Computed values

crystal & space group & case & functional & remark & result \\
\hline
(001) RbAuCdS₂ surface & Pcca & 13.9-Å-thick slab & PBEsol & - & ionization energy 3.57 eV \\
(010) HfGeN₂O surface & Cc & 9.3-Å-thick slab & MACE-MPA-0 (machine-learned potential) & doubtful: the cells may differ in a second way, such as a distortion that only some of them made, so their differences needn't come from the stated change & γ_surf 1.25 J/m² \\
Ta₂Te₂Se & C2/m & 2D slab, 1-layer slab & HSE06+D3(BJ) & doubtful: it includes the strain energy of another functional's geometry & ΔEf -0.37 eV/atom \\
Cu & C2/m & Pt substituting for Cu (site 1 of 2), 1 in 27 & r2SCAN & - & substitution energy -0.63 eV \\
Ba5Ga2Al3Sn & P-6m2 & neutral Ga-on-Sn antisite, 44-atom cell & LDA & doubtful & DOS near EF (about ±0.4 eV) 0.498 states/eV per atom \\
K₂SrSnCl₆ & R3 & neutral Sr antisite on the K site (SrK) (site 1 of 2), pure-element reservoirs, 30-atom supercell & LDA & doubtful: it includes the strain energy of another functional's geometry & defect formation enthalpy ΔHf -0.20 eV \\
(110) Au₄Ag₄Sn surface & I4/mmm & 18.9-Å-thick slab & r2SCAN & - & γ_surf 1.12 J/m² \\
YRh2PdGa4 & R-3m & (11-20) surface, 10.5 Å film & WC & - & DOS near EF (about ±0.2 eV) 0.527 states/eV per atom \\
(001) CsAuSe₃ surface & C2/c & 10.6-Å-thick slab & r²SCAN+rVV10 & - & conduction band minimum below the vacuum level 3.37 eV \\
(010) Ag₂SnSe₃ surface & Imm2 & 18.9-Å-thick slab & r2SCAN & - & workfunction 5.13 eV \\
Pd₂TeSe₆ & P3̄1m & - & r²SCAN+D3(BJ)-ATM & - & DOS near EF (about ±0.2 eV) 0.432 states/eV per atom \\
MnCo₂Ga₃ & P4/mmm & neutral Co vacancy defect (VCo), pure-element reservoirs, 24-atom supercell & r2SCAN & doubtful & defect formation enthalpy ΔHf 0.15 eV \\
Pd8SbP2 & C2/m & - & r2SCAN & - & cell length a 7.371 Å; b lattice parameter 10.82 Å; unit cell dimension c 4.388 Å; crystal density 10.16 g/cm^3; avg. NN distance rNN 2.410 Å; lattice angle β of the conventional cell 104.8 deg \\
(010) NbVO₅ surface & P2₁/m & 3.7-Å-thick slab & HSE06 & - & calculated energy gap 3.90 eV \\
chalcopyrite-type CuPN₂ & - & As incorporated on the N sublattice (AsN), substitution level 1/20 & HSE06 & doubtful: two programs disagree under PBEsol & substitution energy 3.39 eV \\
InN & F4̄3m & Na incorporated on the In sublattice (NaIn), substitution level 1/16 & rev-vdW-DF2 & doubtful: it includes the strain energy of another functional's geometry & substitution energy 3.12 eV \\